{"compound": "Mn3S4", "space_group": "C2/m", "method": "r2SCAN+rVV10", "density [g/cc]": 3.47, "decomposition energy ΔE_d (compound minus competing phases) [meV atom⁻¹]": 108, "cohesive energy [eV per atom]": 4.11, "DOS at the Fermi level [per eV per atom]": 0.33}
{"compound": "CaAg2HfO4", "space_group": "#57", "method": "r2SCAN", "formation energy [eV per atom]": -2.32}